DFT results

Neutral Ni_In in LiZrNiIn [F-43m] (32-atom supercell, elemental reference states) was studied in r²SCAN+rVV10, where its formation energy equals 2.77 eV. Neutral Ag_i in Au3Ag2 [I4/mmm] (25-atom cell, Ag-rich growth conditions) was studied in DFT-r2SCAN, where its formation energy equals 3.52 eV. Within DFT-r2SCAN, a neutral Ti vacancy (14-fold site) in Ti3PtO [I4/mcm] (40-atom cell, from the pure elements) is found to have a formation energy of 1.03 eV. Within DFT (LDA), neutral Mo_Ta (next to 4 Mo and 4 Ta) in Ta3Mo [Fm-3m] (32-atom cell, Ta-rich growth conditions) (remark: doubtful: it includes the strain energy of another functional's geometry) is found to have a formation energy of 0.18 eV. Neutral P_In (site 2 of 3) in ordered In0.5Al0.5P0.5Sb0.5 [Pmm2] (24-atom supercell, elemental reference states) was studied in DFT-PBEsol, where its formation energy equals 1.70 eV. Neutral v_Ti in TiV2Sn [P42/mmc] (32-atom supercell, elemental reference states) was studied in DFT-PBEsol, where its formation energy equals 1.52 eV. Within DFT (LDA), neutral V_Ta in TaSn2S2Se4 [P3m1] (36-atom supercell, elemental reference states) (remark: doubtful: it includes the strain energy of another functional's geometry) is found to have a formation energy of 3.06 eV. Within PET-MAD-S 1.6 (machine-learned potential), neutral V_Ga (next to 4 Al and 8 Ga) in Ga6AlSn [P4/mmm] (32-atom supercell, elemental reference states) (remark: doubtful: it relaxed to a cell whose proportions differ from the given one's by over 8%) is found to have a formation energy of -0.29 eV. Within r²SCAN+rVV10, neutral La_Ni (site 1 of 3) in La2Ni4AgP3 [P-4m2] (30-atom supercell, elemental reference states) is found to have a formation energy of 2.35 eV. Within r²SCAN+D3(BJ)-ATM, neutral V_Ti (11-fold site) in Ti5Ge3 [Fmmm] (32-atom cell, Ti-rich growth conditions) is found to have a formation energy of 2.73 eV. Within BEEF-vdW, neutral Pt_Hf in HfPtNiZn [F-43m] (32-atom supercell, elemental reference states) (remark: doubtful: it includes the strain energy of another functional's geometry) is found to have a formation energy of 1.42 eV. Within DFT-PBEsol, neutral H_i in Sc3InS [Pm-3m] (40-atom supercell, elemental reference states) is found to have a formation energy of -0.14 eV. Within DFT (LDA), neutral V_In (site 3 of 6) in In6AlP6Sb [R3m] (42-atom supercell, elemental reference states) (remark: doubtful: it includes the strain energy of another functional's geometry) is found to have a formation energy of 1.40 eV. Neutral O_i in SrW4O12 [Im-3m] (34-atom supercell, elemental reference states) was studied in DFT-PBEsol, where its formation energy equals 4.33 eV. Neutral V_Te in Cu3SiTe4 [I-42m] (32-atom supercell, elemental reference states) was studied in r²SCAN+SOC (remark: doubtful: it includes the strain energy of another functional's geometry), where its formation energy equals 2.37 eV. Neutral As_Cd in BeCdGe2As4 [I-4] (32-atom supercell, elemental reference states) was studied in DFT-PBEsol (remark: doubtful), where its formation energy equals 1.75 eV. Within WC, a neutral Sb-on-Ga antisite in GaGe2Sb [I-42d] (32-atom cell, from the pure elements) (remark: doubtful: it includes the strain energy of another functional's geometry) is found to have a formation energy of 1.55 eV. Neutral La_Au in Ca3LaAu4 [Im-3m] (32-atom supercell, elemental reference states) was studied in DFT-r2SCAN, where its formation energy equals 2.57 eV. Neutral V_Cu (site 2 of 3) in ZrCu9In2 [R-3m] (36-atom supercell, elemental reference states) was studied in DFT-HSE06 (remark: doubtful: it includes the strain energy of another functional's geometry), where its formation energy equals 1.19 eV. Within DFT-r2SCAN, neutral Se_Te (site 6 of 7) in ordered Sn0.125Ge0.875Se0.125Te0.875 [P1] (32-atom supercell, elemental reference states) (remark: doubtful: it includes the strain energy of another functional's geometry) is found to have a formation energy of -0.29 eV. Neutral N_i in Ca3InN3 [Cmcm] (28-atom supercell, elemental reference states) was studied in DFT-r2SCAN, where its formation energy equals 1.00 eV. Within rVV10, a neutral Ga vacancy (site 1 of 4) in Ga4Al4TeSe7 [P3m1] (48-atom cell, from the pure elements) is found to have a formation energy of 1.28 eV. Within vdW-DF2, neutral V_In in InGaBP3 [Cm] (36-atom supercell, elemental reference states) (remark: doubtful: it includes the strain energy of another functional's geometry) is found to have a formation energy of 1.32 eV. Within DFT-PBEsol, neutral Ge_Cu (site 1 of 3) in Cu5Ge [Cmmm] (36-atom cell, Ge-rich growth conditions) (remark: doubtful) is found to have a formation energy of 0.64 eV. Neutral Co_i in Co3Te4 [R-3m] (28-atom cell, Co-rich growth conditions) was studied in SOGGA (remark: doubtful: it includes the strain energy of another functional's geometry), where its formation energy equals 0.15 eV. Within DFT-HSE06, neutral H_i in NbVCu2Ge4 [P4mm] (32-atom supercell, elemental reference states) (remark: doubtful: it includes the strain energy of another functional's geometry) is found to have a formation energy of 0.75 eV. Within DFT-PBEsol, neutral V_Sb in AgIn3Sb2Te2 [P-4m2] (32-atom supercell, elemental reference states) is found to have a formation energy of 2.13 eV. A neutral Ag vacancy in Cs2ScAgF6 [Fm-3m] (40-atom cell, from the pure elements) was studied in MS0 (remark: doubtful: it includes the strain energy of another functional's geometry), where its formation energy equals 1.16 eV. A neutral Zn vacancy (site 1 of 2) in BaSrZn2 [R3m] (28-atom cell, from the pure elements) was studied in DFT-PBEsol, where its formation energy equals 0.90 eV. Within DFT-r2SCAN, neutral V_Sb (4-fold site) in Sr2MgPd4Sb3 [P-4m2] (30-atom supercell, elemental reference states) (remark: doubtful: the cell's symmetry or starting geometry may have kept it from a lower structure) is found to have a formation energy of 3.66 eV. Neutral H_i in Pb7Se3Te4 [Cm] (42-atom supercell, elemental reference states) was studied in DFT-r2SCAN, where its formation energy equals 1.80 eV. A neutral Ta vacancy in Ta2Pd9Ga [P4/mmm] (24-atom cell, from the pure elements) was studied in LAK (remark: doubtful: it includes the strain energy of another functional's geometry), where its formation energy equals 0.23 eV.